Simulation summary

baddeleyite-type HfO2, aluminum at the hafnium position, charge 0, spin 1/2, about C1 symmetry, nucleus: Hf with 7 O at 2.04 to 2.29 Å, 2.29 Å from the atom with the most spin by DFT-HSE06 (remark: a lower, rearranged state exists; the isotropic part lacks core polarization) => isotropic component of the ¹⁷⁷Hf hyperfine tensor -14.1 MHz, ¹⁷⁷Hf anisotropic hyperfine parameter b (A∥ = a + 2b) -0.72 MHz